First-principles data

| Formula | Space group | System | Method | Remark | Result |
|---|---|---|---|---|---|
| Hf$_3$Ta$_3$NbC$_7$ | #1 | neutral Nb-on-Hf antisite defect (site 1 of 3), 28-atom cell | LDA | - | density of states within about 0.4 eV of the Fermi level 0.293 states/eV per atom |
| NbW3S3Se5 | Pm | neutral Se vacancy (site 1 of 5), 24-atom cell | rVV10 | doubtful: the average over energy may be far from the value at the Fermi level itself, and can even change the other way | density of states within about 0.4 eV of the Fermi level 0.189 states/eV per atom |
| La3Pt9AlB2 | P-3m1 | Lu substituting for La (6-fold site), 1 in 6 | BEEF-vdW | - | density of states within about 0.4 eV of the Fermi level 0.332 states/eV per atom |
| ZrTi$_2$Te$_6$ | #162 | - | r2SCAN-L | - | density of states within about 0.4 eV of the Fermi level 0.464 states/eV per atom |
| YFe$_2$Ge$_2$ | #139 | - | r2SCAN | - | density of states within about 0.4 eV of the Fermi level 0.649 states/eV per atom; spin polarisation near the Fermi level -33.98 %; largest spin moment on one atom 2.399 μB |
| Mg$_2$Au$_4$Sn | #12 | neutral vacant Au site (next to 8 Au and 6 Mg), 42-atom cell | r2SCAN | - | density of states within about 0.4 eV of the Fermi level 0.281 states/eV per atom |
| Y$_4$RuSe$_3$ | #65 | - | r2SCAN | - | density of states within about 0.4 eV of the Fermi level 0.507 states/eV per atom |
| TiPt$_3$Si$_3$Ge | #6 | neutral vacant Si site (next to 5 Pt, 2 Si and 1 Ti), 32-atom cell | HSE12s | - | density of states within about 0.4 eV of the Fermi level 0.273 states/eV per atom |
| Sr$_4$PdZn$_3$ | #25 | - | HSE06 | - | density of states within about 0.4 eV of the Fermi level 0.581 states/eV per atom |
| L12 ZnPt3 | Pm-3m | - | r2SCAN | - | density of states within about 0.4 eV of the Fermi level 0.741 states/eV per atom; elastic constant C11 301.7 GPa; elastic constant C12 202.8 GPa; elastic constant C44 102.6 GPa |
| Mn2Ga2Se5 | - | Si substituting for Ga in a sheet, 12.5% Si | r2SCAN | not the ground state | density of states within about 0.4 eV of the Fermi level 0.142 states/eV per atom; spin polarisation near the Fermi level -23.52 %; net spin moment of the cell 39.67 μB; largest spin moment on one atom 4.540 μB |
| Li$_3$MgAl$_4$ | #115 | neutral Al-on-Li antisite defect (next to 8 Al, 2 Li and 2 Mg), 32-atom cell | r2SCAN | doubtful | density of states within about 0.4 eV of the Fermi level 0.336 states/eV per atom |
| CaCuO$_2$ | #123 | - | N12 | - | density of states within about 0.4 eV of the Fermi level 0.187 states/eV per atom |
| Ru$_2$NiCuAl$_2$ | #99 | neutral Ni-on-Cu antisite defect, 24-atom cell | HSE06 | - | density of states within about 0.4 eV of the Fermi level 0.575 states/eV per atom |
| Ca$_5$Zn$_2$Al | #69 | Sn replacing Zn, 1 in 8 | HISS+SOC | - | density of states within about 0.4 eV of the Fermi level 0.569 states/eV per atom |
| Ba$_3$ZrCr$_2$O$_9$ | #164 | - | r2SCAN | - | density of states within about 0.4 eV of the Fermi level 0.356 states/eV per atom; spin polarisation near the Fermi level 99.96 %; largest spin moment on one atom 1.892 μB |